* TiMn2O6(0001) (P-31m), a half layer of Ti termination above 3 O: r²SCAN+U Mn magnetic moment (topmost sites, within atomic spheres) 2.36 μ_B
* SrV2O5 (Pmmn), (010) surface, ending in O over V, O and SrO: r²SCAN+U V magnetic moment (topmost sites, within atomic spheres) 0.68 μ_B
* AuGdBaSe3(130) (Cmcm), Au termination above BaSe: r²SCAN+rVV10 Gd magnetic moment (topmost sites, within atomic spheres) 6.98 μ_B
* Mn3Sn2 (Pnma), (100) surface, ending in Sn over MnSn: DFT-r2SCAN Mn magnetic moment (topmost sites, within atomic spheres) 4.11 μ_B
* monoclinic lithium manganese sulfate(100), O (out of SO) termination above S (out of SO) and O: r²SCAN+U Mn magnetic moment (topmost sites, within atomic spheres) 4.14 μ_B
* B-gadolinium oxide(010), Gd2O3 termination above Gd2O3: DFT-r2SCAN Gd magnetic moment (topmost sites, within atomic spheres) 6.79 μ_B
* SrMnO4B(100) (Pnma), O termination above B: r²SCAN+U Mn magnetic moment (topmost sites, within atomic spheres) 3.23 μ_B
* SnNiF6(10-11) (R-3), a half layer of Ni termination above F: r²SCAN+U Ni magnetic moment (topmost sites, within atomic spheres) 1.71 μ_B
* CoZnMgF6(11-20) (P-31c), 3 F termination above MgZnCo: r²SCAN+U Co magnetic moment (topmost sites, within atomic spheres) 2.58 μ_B
* Cu2Te2O5Cl2 (P-4), (100) surface, ending in half a plane of O over Cl: DFT-r2SCAN Cu magnetic moment (topmost sites, within atomic spheres) 0.64 μ_B
* IrCrSc2O8(010) (Cmmm), 2 O termination above Sc2CrIrO4: DFT-r2SCAN Cr magnetic moment (topmost sites, within atomic spheres) 1.58 μ_B, Ir magnetic moment (topmost sites, within atomic spheres) 0.90 μ_B
* GaFeMn(100) (Pnma), Mn termination above Fe: DFT-r2SCAN Mn magnetic moment (topmost sites, within atomic spheres) 3.86 μ_B, Fe magnetic moment (topmost sites, within atomic spheres) 2.75 μ_B
* Ba3BiRu2O9 (C2/c), (010) surface, ending in half a plane of Ba2Bi2 over O: DFT-r2SCAN Ru magnetic moment (topmost sites, within atomic spheres) 1.27 μ_B
* CoNb3S6 (P6322), (10-10) surface, ending in half a plane of Nb2S4 over CoNb2S4: DFT-r2SCAN Co magnetic moment (topmost sites, within atomic spheres) 1.69 μ_B
* wurtz-kesterite FeAg2SiS4(010), S termination above AgFeS: DFT-r2SCAN Fe magnetic moment (topmost sites, within atomic spheres) 3.25 μ_B
* Ir2BaO6(10-11) (P-31m), 2 O termination above Ir: DFT-r2SCAN Ir magnetic moment (topmost sites, within atomic spheres) 0.45 μ_B
* Mo3Co2N (P4132), (211) surface, ending in Mo over 2 Mo: DFT-r2SCAN Co magnetic moment (topmost sites, within atomic spheres) 1.81 μ_B
* Mn2NdSi2(101) (I4/mmm), a half layer of Nd termination above Mn: DFT-r2SCAN (remark: 4f moments left out) Mn magnetic moment (topmost sites, within atomic spheres) 3.68 μ_B
* GaCr(BO3)2 (R-3), (10-14) surface, ending in 2 O over GaCrB2O2: r²SCAN+U Cr magnetic moment (topmost sites, within atomic spheres) 2.39 μ_B
* IrFeBiO6(10-10) (P-31c), BiO2 (out of BiIrO4) termination above IrO2 (out of BiIrO4) and 2 O: DFT-r2SCAN Ir magnetic moment (topmost sites, within atomic spheres) 0.74 μ_B, Fe magnetic moment (topmost sites, within atomic spheres) 3.68 μ_B
* Mn3ZnC (Pm-3m), (110) surface, ending in half a plane of Mn over MnZnC: DFT-r2SCAN Mn magnetic moment (topmost sites, within atomic spheres) 3.57 μ_B
* Pt3FeV2(010) (Cmmm), VPt termination above FePt: DFT-r2SCAN V magnetic moment (topmost sites, within atomic spheres) 2.31 μ_B, Fe magnetic moment (topmost sites, within atomic spheres) 3.17 μ_B
* Fe2Ta(10-11) (P6_3/mmc), a half layer of Fe termination above 2 Fe: DFT-r2SCAN Fe magnetic moment (topmost sites, within atomic spheres) 2.81 μ_B
* Fe2K4O5(100) (P2_1/c), K termination above O: r²SCAN+U Fe magnetic moment (topmost sites, within atomic spheres) 3.60 μ_B